- orthorhombic CdSeO<sub>3</sub> (Pnma): DFT (r2SCAN) conduction-band density-of-states effective mass 1.3 m0, effective density of states at the conduction band edge at 300 K 3.8e+19 cm⁻³, E<sub>CB2</sub> − E<sub>CB1</sub> 0.55 eV, valence-band hole effective mass 3.1 m0, hole DOS effective mass 5.0 m0, valence-band effective DOS at 300 K 2.8e+20 cm⁻³
- Ag2Ga8Al (C2/m): DFT (r2SCAN) Ag-site V<sub>zz</sub> 5.54 ×10²¹ V/m², EFG asymmetry parameter η at the Ag site 0.56, Al-site V<sub>zz</sub> -0.95 ×10²¹ V/m², EFG asymmetry parameter η at the Al site 0.48, Al quadrupolar coupling magnitude 3.36 MHz, highest Al NQR frequency 0.967 MHz
- rhombohedral Ca<sub>2</sub>Pt<sub>7</sub> (R-3m): DFT (r2SCAN) volume-normalized absorption cross section of a small nanosphere in water (400–700 nm) 17 μm²/μm³, volume-normalized absorption cross section of a small nanosphere in water (700–1350 nm) 3.9 μm²/μm³
- monoclinic La<sub>2</sub>Cu(SeO<sub>3</sub>)<sub>4</sub> (P2<sub>1</sub>/c): r2SCAN+U mean atomic volume 15.8 Å³/atom
- hexagonal Ti<sub>4</sub>GaAlO<sub>2</sub> (P-6m2): DFT (r2SCAN) Ti 3d PDOS at E<sub>F</sub> (states/eV/Ti atom) 1.08, Ga 4s PDOS at E<sub>F</sub> (states/eV/Ga atom) 0.007, Ga 4p PDOS at E<sub>F</sub> (states/eV/Ga atom) 0.091, Al 3p PDOS at E<sub>F</sub> (states/eV/Al atom) 0.083, O 2p PDOS at E<sub>F</sub> (states/eV/O atom) 0.16
- CaFe2SiC (Cmcm): DFT (r2SCAN) d ln μ/d ln V of the magnetic moment μ 2.40, modulus of hydrostatic compression 116 GPa
- orthorhombic Ca<sub>4</sub>AgAuN (Cmcm): DFT (r2SCAN) NN Ca–N separation 2.38 Å, NN Ca–Ag separation 3.01 Å, NN Ca–Au separation 3.03 Å
- cubic Mg<sub>3</sub>Ag<sub>2</sub>Al (Fd-3m): DFT (r2SCAN) formation energy from the elements -0.17 eV per atom
- orthorhombic Cs<sub>3</sub>IO<sub>5</sub> (Cmcm): DFT (r2SCAN) avg. Bader charge (Cs) 0.88 e, avg. Bader charge (I) 3.40 e, avg. Bader charge (O) -1.21 e
- K3Fe2Se4 (Pnma): r2SCAN+rVV10 calculated bandgap 1.31 eV
- Ti12In3Sb (Pmmm): DFT (r2SCAN) titanium 3d occupation number per atom 2.9, E<sub>F</sub>-referenced center of mass of the occupied Ti 3d partial DOS -1.23 eV, indium 5s occupation number per atom 1.2, E<sub>F</sub>-referenced center of mass of the occupied In 5s partial DOS -6.42 eV, indium 5p occupation number per atom 2.9, E<sub>F</sub>-referenced center of mass of the occupied In 5p partial DOS -2.38 eV
- tetragonal ZrSiS (P4/nmm): DFT (r2SCAN) avg. Bader charge (Zr) 1.80 e, avg. Bader charge (Si) -0.60 e, avg. Bader charge (S) -1.20 e